Calculated properties

Formula; Symmetry; Case; Method; Remark; Isotropic ³¹P hyperfine coupling constant [MHz]; Axial hyperfine parameter b of phosphorus-31 (with A∥ = a + 2b) [MHz]
zinc-blende GaP; -; silicon atom occupying a phosphorus lattice site, charge 0, spin 1/2, about Cs symmetry, nucleus: P with 4 Ga at 2.36 to 2.37 Å, 3.88 Å from the atom with the most spin, mean of 2 alike; HSE06; "probably depends on the cell's size; sensitive to the k-mesh; the isotropic part lacks core polarization"; 17.5; 21.3
4H-SiC; P63mc; Be on Si's site next to P on Si's site, 4H polytype, charge 0, spin 1/2, on the hexagonal site of Si and the quasi-cubic site of Si, about C1 symmetry, nucleus: P with 4 C at 1.78 to 1.84 Å, part of the defect, 4.51 Å from the atom with the most spin; r2SCAN on HSE06 geometries; the isotropic part lacks core polarization; -0.19; 1.06
wurtzite GaN; -; pair made of a calcium atom occupying a gallium lattice site and a phosphorus atom occupying a nitrogen lattice site, charge 0, spin 1/2, about C3v symmetry, nucleus: P with 3 Ga at 2.23 Å and 1 Ca at 2.61 Å, part of the defect and with the most spin; r2SCAN on HSE06 geometries; the isotropic part lacks core polarization; 177; 226
zinc-blende InP; -; pair made of a nitrogen atom occupying a phosphorus lattice site and a phosphorus-on-indium antisite, charge +1, spin 1/2, about C3v symmetry, nucleus: P with 4 In at 2.55 to 2.56 Å, 3.71 Å from the atom with the most spin, mean of 3 alike; DD-PBE0 on HSE06 geometries; "this charge is never the stable one; the isotropic part lacks core polarization"; 6.53; 10.4
zircon-type ZrSiO4; -; pair made of a phosphorus atom occupying a silicon lattice site and an yttrium atom occupying a zirconium lattice site, charge +1, spin 1/2, about Cs symmetry, nucleus: P with 4 O at 1.53 to 1.54 Å, part of the defect, 5.29 Å from the atom with the most spin; HSE06; the isotropic part lacks core polarization; -0.07; 0.16